When Ca6SeTe3S2 (C2) is calculated with HSE06 hybrid DFT, the calculated energy gap is 2.29 eV.
We ran PET-OMat-S (machine-learned potential) on Cd1 Pb3 S5 Sn1 (#160) and found that its frequency of the lowest Γ-point optical mode (negative values denote imaginary frequencies) is 31.04 cm-1.
We ran MACE-MPA-0 (machine-learned potential) on N1 Ni1 (#216) and found that its volume per atom is 9.8 Å³/atom.
When Al3 Cu4 W1 (#139) is calculated with HSE06 hybrid DFT, the volume per atom is 13.3 Å³/atom.
When Ir1 Ni5 (#65) (ε_biax = -1.5% in the (010) plane) is calculated with HSE06 hybrid DFT (remark: doubtful: the cell isn't fully relaxed), the calculated energy gap is 0.00 eV.
We ran MS2 on Ir1 Mo1 Pt1 W1 (#47) (remark: doubtful: it includes the strain energy of another functional's geometry) and found that its E_f is -0.30 eV per atom.
We ran r²SCAN+D3(BJ) on Zn5TeSe4 (Immm) and found that its D(E) averaged from about 0.2 eV below to about 0.2 eV above EF is 0.151 states/eV per atom.
We ran HSE06 hybrid DFT on Au1 Co1 Cu1 Sn1 (#156) (5 GPa) and found that its volume per atom is 16.4 Å³/atom.
When Br6 In1 Sr2 Tl1 (#146) is calculated with G0W0+BSE, the n_BSE(589 nm) is 2.030.
When ordered MgSnP₁.₅As₀.₅ (#5) (ε_biax = +0.75% in the (001) plane) is calculated with PET-MAD-S 1.6 (machine-learned potential), the frequency of the lowest Γ-point optical mode (negative values denote imaginary frequencies) is 82.54 cm-1.
When FeCoNi2 (P4/mmm) (-2% biaxial strain in the (001) plane) is calculated with OFR2, the magnetic moment per atom is 1.38 μB/atom.
When Al1 Nb1 Ni1 Ru1 (#99) is calculated with DFT (PBEsol) (remark: without LO-TO splitting), the maximum zone-center phonon frequency (no LO-TO splitting) is 330 cm-1.
When K1 S1 Se1 Tl1 (#46) is calculated with r2SCAN meta-GGA, the volume per atom is 28.1 Å³/atom.
When Ca1 Zn1 (#63) is calculated with MACE-MPA-0 (machine-learned potential) (remark: without LO-TO splitting), the maximum zone-center phonon frequency (no LO-TO splitting) is 164 cm-1.
We ran DFT (PBEsol) on F5 Mo1 Na2 O1 (#107) (remark: doubtful) and found that its electron effective mass is 6.16 m_0.
We ran HISS on B19 MoPt and found that its D(E) averaged from about 0.2 eV below to about 0.2 eV above EF is 0.330 states/eV per atom and its avg. Fermi velocity vF is 6.883 10⁵ m/s.